{"formula": "2H graphite (C)", "xc": "AIREBO (force field)", "remark": "doubtful: it includes the strain energy of another functional's geometry", "relative energy vs. the R3̄m polymorph [meV per atom]": -0.43}
{"formula": "HfZrSe₄", "sg": "P2₁/c", "xc": "DFT (LDA)", "remark": "doubtful: it includes the strain energy of another functional's geometry", "relative energy vs. the R3̄m polymorph [meV per atom]": -131.2}
{"formula": "MgZnSe₂", "sg": "P3m1", "xc": "DFT-r2SCAN", "remark": "doubtful: it includes the strain energy of another functional's geometry", "relative energy vs. the R3̄m polymorph [meV per atom]": -163.6}
{"formula": "CdCl2", "sg": "P-4m2", "xc": "TPSS", "remark": "doubtful: it includes the strain energy of another functional's geometry", "relative energy vs. the R3̄m polymorph [meV per atom]": 74.12}